First-principles data

GFN1-xTB (tight binding) gives CaF2-type cobalt disilicide ((001) plane strained biaxially by -1%) (remark: without LO-TO splitting) a highest-frequency Γ mode without LO–TO splitting of 345 cm^-1. PBEsol gives trigonal ScCdCuO$_{3}$ in P3m1 a formation energy of -1.76 eV/atom. PBEsol gives orthorhombic Mn$_{2}$Sr$_{2}$O$_{5}$ in Pbam (AFM stacking of FM (100) layers) a crystal density of 5.505 g/cc and a mean NN distance of 2.030 Å. HSE06 gives trigonal GaIn$_{5}$N$_{6}$ in P3m1 ([0001] axis strained uniaxially by -1%) a computed VBM–CBM gap of 0.78 eV.